ordered In0.4Al0.6N (C2/m, No. 12), under biaxial strain of -1% in the (001) plane; DFT (PBEsol); electron effective mass: 0.35 m0